Calculated properties

compound	symmetry	functional	remark	top optical phonon [cm⁻¹]
rhombohedral Ge₃Si₄C₇	R3m	DFT-r2SCAN	without LO-TO splitting	922